Computed values

The reaction H2O(g) → O(surface) + H2(g) on diamond(100)-(2×1), with one H on each dimer atom, after adsorbing 7.9 O per nm² (cell area 1.01 nm²) was studied in RPBE//r²SCAN+rVV10 (remark: r2SCAN+rVV10 missed its lab check on metals), where its mean energy change of the reaction on going from zero to this coverage equals 0.95 eV.
The reaction HBr(g) → Br(surface) + 1/2 H2(g) on hexagonal 4H-SiC(112̄0), initially bare, with Br adsorbed at 1.9 per nm² (cell area 1.07 nm²) was studied in r²SCAN+rVV10 (remark: this method missed its lab check on metals), where its mean energy change of the reaction on going from zero to this coverage equals -1.43 eV.
The reaction N(surface) + 3 HF(g) → 3 F(surface) + NH3(g) on GaN(10-10), with one F on each top Ga and one H on each top N, after replacing 6.1 N per nm² by 3 F each (0.99 nm² cell) was studied in HSE06//r²SCAN+rVV10 (remark: not checked against measurements), where its mean energy change of the reaction on going from zero to this coverage equals -1.42 eV and its average reaction energy from 4.1 per nm² to this coverage equals -2.02 eV.
Within r²SCAN+rVV10, the reaction H2O(g) → O(surface) + H2(g) on Ge(100)-(2×1) with singly Cl-capped dimer atoms and 12.5 O/nm² adsorbed (cell area 1.28 nm²) (remark: this method missed its lab check on metals; a rebuilt layer, which a real surface needn't reach) is found to have a mean energy change of the reaction on going from zero to this coverage of -0.08 eV.
Within r²SCAN+rVV10, the reaction H2S(g) → S(surface) + H2(g) on S-adsorbed Rh(111) (θ = 1.3 S/nm², initially adsorbate-free surface) (cell area 0.75 nm²) (remark: this method missed its lab check; r2SCAN+rVV10's magnetism here may be an artefact) is found to have a mean energy change of the reaction on going from zero to this coverage of -2.51 eV.
Within RPBE//r²SCAN+rVV10, the reaction H2S(g) → S(surface) + H2(g) on initially clean NiSi(010) (Pnma setting, b the shortest axis) after adsorption of 10.6 S/nm² (cell area 1.13 nm²) (remark: not checked against measurements; a rebuilt layer, which a real surface needn't reach; the starting surface has a lower form) is found to have a mean energy change of the reaction on going from zero to this coverage of -0.68 eV.
Within r²SCAN+rVV10, the reaction 1/2 Br2(g) → Br(surface) on Br-adsorbed Pd(111) (θ = 1.3 Br/nm², initially adsorbate-free surface) (cell area 0.79 nm²) (remark: this method missed its lab check; its electronic state is in doubt; r2SCAN+rVV10's magnetism here may be an artefact) is found to have a mean energy change of the reaction on going from zero to this coverage of -2.15 eV.
The reaction HCl(g) → HCl(surface, split or whole) on initially bare GaAs(110), after adsorbing 0.7 HCl per nm² (1.35 nm² cell) was studied in r²SCAN+rVV10 (remark: this method missed its lab check on metals), where its mean energy change of the reaction on going from zero to this coverage equals -1.32 eV.
The reaction H(surface) + HI(g) → I(surface) + H2(g) on Si(110) with one H on every top Si atom after H→I exchange of 9.6 per nm² (cell area 1.25 nm²) was studied in HSE06//r²SCAN+rVV10 (remark: r2SCAN+rVV10 missed its lab check on metals; a rebuilt layer, which a real surface needn't reach), where its mean energy change of the reaction on going from zero to this coverage equals -0.20 eV and its average reaction energy from 7.2 per nm² to this coverage equals 0.33 eV.
Within r²SCAN+rVV10, the reaction O(surface) + F2(g) → 2 F(surface) + 1/2 O2(g) on originally bare (11̄02) face of alpha-Al₂O₃ with 4.1 oxygen atoms removed per square nanometer and 2 F put in place of each (cell area 1.22 nm²) (remark: not checked against measurements; a rebuilt layer, which a real surface needn't reach) is found to have a mean energy change of the reaction on going from zero to this coverage of -5.45 eV.
The reaction HCl(g) → HCl(surface, split or whole) on tetragonal SrTiO₃(001), SrO-ended, hydroxylated and restructured, bearing OH bridged between two Sr as well as lattice OH, with 1.7 HCl nm⁻² adsorbed (cell area 1.21 nm²) was studied in r²SCAN+rVV10 (remark: not checked against measurements; a rebuilt layer, which a real surface needn't reach), where its mean energy change of the reaction on going from zero to this coverage equals -2.11 eV and its average reaction energy from 0.8 per nm² to this coverage equals -2.08 eV.
The reaction OH(surface) + 1/2 Br2(g) → Br(surface) + 1/2 O2(g) + 1/2 H2(g) on hydroxylated rutile SnO2(110), with 4.7 terminal OH and 4.7 bridging OH per nm², after replacing 7.0 OH per nm² by Br (1.29 nm² cell) was studied in rev-vdW-DF2//r²SCAN+rVV10 (remark: not checked against measurements; sensitive to the slab's thickness), where its mean energy change of the reaction on going from zero to this coverage equals 1.84 eV.
The reaction OH(surface) + HF(g) → F(surface) + H2O(g) on α-quartz SiO2(10-10) with 7.6 vicinal silanols per nm², after replacing 7.6 OH per nm² by F (cell area 1.31 nm²) was studied in r²SCAN+rVV10 (remark: not checked against measurements), where its mean energy change of the reaction on going from zero to this coverage equals -0.24 eV and its average reaction energy from 5.4 per nm² to this coverage equals -0.27 eV.
Within HSE06//r²SCAN+rVV10, the reaction 1/2 Cl2(g) → Cl(surface) on reconstructed, initially clean β-Si₃N₄(0001) surface with 2.7 adsorbed Cl atoms per nm² (cell area 1.50 nm²) (remark: not checked against measurements; a rebuilt layer, which a real surface needn't reach; its edge-sharing tetrahedra may be unusually reactive) is found to have a mean energy change of the reaction on going from zero to this coverage of -2.05 eV.
The reaction HCl(g) → Cl(surface) + 1/2 H2(g) on Cl-adsorbed Ta(110) (θ = 1.1 Cl/nm², initially adsorbate-free surface) (cell area 0.92 nm²) was studied in r²SCAN+rVV10 (remark: this method missed its lab check), where its mean energy change of the reaction on going from zero to this coverage equals -2.77 eV.
Within r²SCAN+rVV10, the reaction HI(g) → I(surface) + 1/2 H2(g) on I-adsorbed Au(100) (θ = 11.9 I/nm², initially adsorbate-free surface) (cell area 1.34 nm²) (remark: this method missed its lab check; a lower structure may exist; a rebuilt layer, which a real surface needn't reach) is found to have a mean energy change of the reaction on going from zero to this coverage of -0.82 eV.
Within r²SCAN+rVV10, the reaction H2O(g) → O(surface) + H2(g) on O-adsorbed Ir(100) (θ = 6.8 O/nm², initially adsorbate-free surface) (cell area 1.18 nm²) (remark: this method missed its lab check) is found to have a mean energy change of the reaction on going from zero to this coverage of 0.28 eV.
Within RPBE//r²SCAN+rVV10, the reaction HBr(g) → Br(surface) + 1/2 H2(g) on Br-adsorbed Al(100) (θ = 6.3 Br/nm², initially adsorbate-free surface) (cell area 1.27 nm²) (remark: r2SCAN+rVV10 missed its lab check; a rebuilt layer, which a real surface needn't reach) is found to have a mean energy change of the reaction on going from zero to this coverage of -1.09 eV.
The reaction 1/2 S2(g) → S(surface) on clean TiN(100) surface after uptake of 11.2 S atoms/nm² (cell area 0.71 nm²) was studied in RPBE//r²SCAN+rVV10 (remark: not checked against measurements; a rebuilt layer, which a real surface needn't reach), where its mean energy change of the reaction on going from zero to this coverage equals -0.67 eV and its average reaction energy from 8.4 per nm² to this coverage equals -0.23 eV.
Within r²SCAN+rVV10, the reaction O(surface) + F2(g) → 2 F(surface) + 1/2 O2(g) on structurally rearranged, initially clean (001) face of monoclinic ZrO₂ with 11.2 oxygen atoms per square nanometer each replaced by 2 F (cell area 1.07 nm²) (remark: not checked against measurements; a rebuilt layer, which a real surface needn't reach) is found to have a mean energy change of the reaction on going from zero to this coverage of -5.16 eV.
Within r²SCAN+rVV10, the reaction 1/2 Cl2(g) → Cl(surface) on initially bare Ru(10-10), after adsorbing 1.1 Cl per nm² (0.92 nm² cell) (remark: this method missed its lab check; its electronic state is in doubt; r2SCAN+rVV10's magnetism here may be an artefact) is found to have a mean energy change of the reaction on going from zero to this coverage of -2.81 eV.
Within rev-vdW-DF2//r²SCAN+rVV10, the reaction 1/2 S2(g) → S(surface) on S-adsorbed Cu(100) (θ = 11.8 S/nm², initially adsorbate-free surface) (cell area 1.01 nm²) (remark: r2SCAN+rVV10 missed its lab check; a rebuilt layer, which a real surface needn't reach) is found to have a mean energy change of the reaction on going from zero to this coverage of -1.66 eV and an average reaction energy from 7.9 per nm² to this coverage of -1.02 eV.
The reaction O(surface) + 2 HBr(g) → 2 Br(surface) + H2O(g) on initially adsorbate-free anatase TiO₂(001) with 3.1 × 10¹⁴ O atoms/cm² replaced, 2 Br for each O (cell area 1.28 nm²) was studied in r²SCAN+rVV10 (remark: not checked against measurements; a rebuilt layer, which a real surface needn't reach; the starting surface has a lower form), where its average reaction energy from 1.6 per nm² to this coverage equals -1.01 eV.
The reaction F(g) → F(surface) on clean ZrN(100) surface after uptake of 2.4 F atoms/nm² (cell area 0.84 nm²) was studied in r²SCAN+rVV10 (remark: not checked against measurements), where its mean energy change of the reaction on going from zero to this coverage equals -6.10 eV.